Q: What does transition-state theory on HSE06-D3(BJ)//r²SCAN+rVV10 give for the reaction HfCp(NMe2)3 → Hf(C5H5)(NMe2)2* + NMe2* (HfCp(NMe2)3 = (cyclopentadienyl)tris(dimethylamido)hafnium) on hydroxylated monoclinic HfO2(-111), with 2.3 terminal OH and 2.3 bridging OH per nm² (1.31 nm² cell, gas at 10 Pa) (remark: r2SCAN+rVV10 missed its lab check on sticking probabilities; the product can fall back, so it assumes a further step that takes 1 s; with estimated vibrations)?
A: The common logarithm of the net per-site reaction rate in s⁻¹ at 150 °C, competition from other reactions ignored is 4.1, the common logarithm of the net per-site reaction rate in s⁻¹ at 250 °C, competition from other reactions ignored is 4.0, the common logarithm of the net per-site reaction rate in s⁻¹ at 350 °C, competition from other reactions ignored is 2.4 and the common logarithm of the net per-site reaction rate in s⁻¹ at 450 °C, competition from other reactions ignored is -0.4.